| Compound | Space group | System | Method | Work function [eV] |
|---|---|---|---|---|
| Sc3SbSe2 | C2/c | (010)-oriented surface, film thickness 11.7 Å | HSE | 3.6 |